Compound, Space group, Case, Theory, Remark, Net moment [μB/atom]
Zr2VNiGe2, "P-4m2, no. 115", -, MS-PBEl, -, 0.2
Ti2Cu3, "I4/mmm, no. 139", -0.5% biaxial strain in the (001) plane, hybrid DFT (HSE06), "doubtful: the k-mesh, or the interpolation on it, may be too coarse", 0.3